[r2SCAN meta-GGA] AgMnCr4S8 (space group F-43m): Ag RMS displacement per axis at 0 K = 0.043 angstrom, Mn RMS displacement per axis at 0 K = 0.046 angstrom, Cr RMS displacement per axis at 0 K = 0.044 angstrom, S RMS displacement per axis at 0 K = 0.049 angstrom
[r2SCAN meta-GGA] Ca5As4P4 (space group C2/m): Ca RMS displacement per axis at 0 K = 0.054 angstrom, As RMS displacement per axis at 0 K = 0.043 angstrom, P RMS displacement per axis at 0 K = 0.050 angstrom
[r2SCAN meta-GGA] BaTiTeO6 (space group P-31c): Ba RMS displacement per axis at 0 K = 0.040 angstrom, Ti RMS displacement per axis at 0 K = 0.042 angstrom, Te RMS displacement per axis at 0 K = 0.031 angstrom, O RMS displacement per axis at 0 K = 0.058 angstrom
[r2SCAN meta-GGA] Na2ReO3 (space group P63/mcm): Na RMS displacement per axis at 0 K = 0.064 angstrom, Re RMS displacement per axis at 0 K = 0.029 angstrom, O RMS displacement per axis at 0 K = 0.060 angstrom